When Li$_{3}$Ag$_{2}$SnBr$_{8}$ (space group R3m) is calculated with r²SCAN+rVV10, the states at Fermi level with spin-orbit coupling is 0.18 per eV per atom.